Computed values

10 µm thick 3C-BP layer doped at 7 × 10¹⁵ cm⁻³ | VASP (PBE) | V_(BR) 192 V | peak electric field at breakdown 0.720 MV/cm | field required for an electron-initiated impact ionization coefficient of 10⁴/cm 0.759 MV/cm
10 µm thick 3C-C layer with a doping concentration of 2 × 10¹⁵ cm⁻³ | VASP (PBE) | V_(BR) 2080 V | electron drift velocity v_d at breakdown 1.68 10⁷ cm/s | hole ionisation threshold energy 6.28 eV